{"compound": "Y3ZrNi8", "space_group": "R3m", "method": "DFT-r2SCAN", "bulk elastic modulus [GPa]": 140}